First-principles data

Calculations on the H2 adsorbate on the RhAl(110) slab with mixed Al–Rh termination and a pre-existing Al adlayer of 15.8 atoms/nm² (1.01 nm² surface supercell) with rev-vdW-DF2 (remark: this method missed its lab check on clean surfaces; it may split as it lands; it binds differently on the clean surface) yield a ΔΔE_ads vs. clean surface (positive = weaker binding) of 0.47 eV. With rev-vdW-DF2, we obtain for N2 adsorbed on Mo(110) precovered with 8.9 Cl per nm² (1.12 nm² cell) (remark: this method missed its lab check on clean surfaces; it binds differently on the clean surface) a ΔΔE_ads vs. clean surface (positive = weaker binding) of 1.50 eV. With rev-vdW-DF2, we obtain for CH3 adsorbed on the (10-15) surface of Ru precovered with 2.4 Me-amd per nm² (1.69 nm² cell, Me-amd: N,N'-dimethylacetamidinate) (remark: this method missed its lab check on clean surfaces; the clean surface's cell may differ in width) a ΔΔE_ads vs. clean surface (positive = weaker binding) of 0.55 eV. Calculations on N2H4 on Ir(211) with 1.6 hfac nm⁻² preadsorbed (1.82 nm² cell, hfac: hexafluoroacetylacetonate) with rev-vdW-DF2 (remark: this method missed its lab check on clean surfaces; the clean surface's cell may differ in width) yield a ΔΔE_ads vs. clean surface (positive = weaker binding) of -0.69 eV. With r²SCAN+rVV10//rev-vdW-DF2, we obtain for AlCl3 adsorbed on Al-terminated RuAl(100) precovered with 2.5 acac per nm² (1.61 nm² cell, acac: acetylacetonate) (remark: the same calculation in rev-vdW-DF2 missed its lab check on clean surfaces; the clean surface's cell may differ in width; it binds differently on the clean surface) a ΔΔE_ads vs. clean surface (positive = weaker binding) of -0.50 eV. With RPBE//rev-vdW-DF2, we obtain for AlCl2 adsorbed on Rh(111) already carrying 9.9 AlCl adsorbates per square nanometre (1.01 nm² surface supercell) (remark: the same calculation in rev-vdW-DF2 missed its lab check on clean surfaces; an adsorbed state may be short-lived; it binds differently on the clean surface) a ΔΔE_ads vs. clean surface (positive = weaker binding) of 1.25 eV. With rev-vdW-DF2, we obtain for the SiH3N(CH3)2 adsorbate on the CoSi(100) slab with mixed Co–Si termination and a pre-existing Cl adlayer of 8.5 atoms/nm² (1.17 nm² surface supercell) (remark: this method missed its lab check on clean surfaces; the surface itself rearranges; an adsorbed state may be short-lived; it may split as it lands; it binds differently on the clean surface) a ΔΔE_ads vs. clean surface (positive = weaker binding) of 1.63 eV. With r²SCAN+rVV10//rev-vdW-DF2, we obtain for atomic H adsorbed on Al-terminated θ-CuAl2(001) precovered with 2.2 dmap per nm² (1.83 nm² cell, dmap: 1-dimethylamino-2-propoxide) (remark: the same calculation in rev-vdW-DF2 missed its lab check on clean surfaces; the surface itself rearranges; the clean surface's cell may differ in width) a ΔΔE_ads vs. clean surface (positive = weaker binding) of -0.23 eV. Calculations on the CoCl/CoAl(110) adsorption system (Al/Co-terminated, 3.3 CH3CH(CH2)CH3/nm² preadsorbed) (0.91 nm² surface supercell) with r²SCAN+rVV10//rev-vdW-DF2 (remark: the same calculation in rev-vdW-DF2 missed its lab check on clean surfaces; the energy of spin polarization is rev-vdW-DF2's; the program warned about an electronic state; the slab's lower magnetic state isn't used) yield a ΔΔE_ads vs. clean surface (positive = weaker binding) of -0.40 eV. With optB88-vdW//rev-vdW-DF2, we obtain for SiH2Cl adsorbed on Si-terminated MnP-type RhSi(011) (axes b < a < c) precovered with 4.4 PF3 per nm² (1.58 nm² cell) (remark: the same calculation in rev-vdW-DF2 missed its lab check on clean surfaces; an adsorbed state may be short-lived) a ΔΔE_ads vs. clean surface (positive = weaker binding) of 0.80 eV. Calculations on atomic I adsorbed on Ni/Si-terminated NiSi(111) precovered with 1.3 iPr-amd per nm² (1.54 nm² cell, iPr-amd: N,N'-diisopropylacetamidinate) with r²SCAN+rVV10//rev-vdW-DF2 (remark: the same calculation in rev-vdW-DF2 missed its lab check on clean surfaces; the layer rearranges into a higher form than its reference, and a lower one may exist; the clean surface's cell may differ in width) yield a ΔΔE_ads vs. clean surface (positive = weaker binding) of 0.17 eV. With r²SCAN+rVV10//rev-vdW-DF2, we obtain for SiHCl3 adsorbed on Si-terminated C54-TiSi2(111) precovered with 8.8 Br per nm² (1.36 nm² cell) (remark: the same calculation in rev-vdW-DF2 missed its lab check on clean surfaces; the surface itself rearranges; a pose with a barely broken bond is lower; an adsorbed state may be short-lived; the layer has a lower arrangement that the search missed; the search may have missed a lower arrangement of the layer; may include a further rebuilding of the surface; the layer is metastable) a ΔΔE_ads vs. clean surface (positive = weaker binding) of 0.00 eV. With optB88-vdW//rev-vdW-DF2, we obtain for Ni(EtCp)2 adsorbed on Al/Ni-terminated NiAl(110) precovered with 21.9 Ni per nm² (1.64 nm² surface supercell) (remark: the same calculation in rev-vdW-DF2 missed its lab check on clean surfaces; the program warned about an electronic state; it binds differently on the clean surface) a ΔΔE_ads vs. clean surface (positive = weaker binding) of -1.28 eV. Calculations on adsorbed TaBr5 on Si-terminated TaSi2(10-12) carrying 13.8 pre-adsorbed H per nm² (1.53 nm² surface supercell) with RPBE//rev-vdW-DF2 (remark: the same calculation in rev-vdW-DF2 missed its lab check on clean surfaces; it may split as it lands; an adsorbed state may be short-lived; the clean surface was searched harder than the layer; it binds differently on the clean surface) yield a ΔΔE_ads vs. clean surface (positive = weaker binding) of 0.57 eV. Calculations on adsorbed SiH2I on Si-terminated Mo3Si(110) carrying 8.9 pre-adsorbed Cl per nm² (1.35 nm² surface supercell) with rev-vdW-DF2 (remark: this method missed its lab check on clean surfaces; the layer rearranges into a higher form than its reference, and a lower one may exist; an adsorbed state may be short-lived) yield a ΔΔE_ads vs. clean surface (positive = weaker binding) of 1.75 eV. With r²SCAN+rVV10//rev-vdW-DF2, we obtain for H2 adsorbed on Al/Sc-terminated Al3Sc(111) precovered with 4.3 N(CH3)2 per nm² (1.16 nm² cell) (remark: the same calculation in rev-vdW-DF2 missed its lab check on clean surfaces; it binds differently on the clean surface) a ΔΔE_ads vs. clean surface (positive = weaker binding) of -0.04 eV. With optB88-vdW//rev-vdW-DF2, we obtain for SiHI2 adsorbed on the I-precovered (5.6 nm⁻²), Si-terminated (112) surface of tetragonal MoSi2 (1.24 nm² surface supercell) (remark: the same calculation in rev-vdW-DF2 missed its lab check on clean surfaces; the surface itself rearranges; the layer rearranges into a higher form than its reference, and a lower one may exist; an adsorbed state may be short-lived; the search may have missed a lower arrangement of the layer) a ΔΔE_ads vs. clean surface (positive = weaker binding) of 1.25 eV.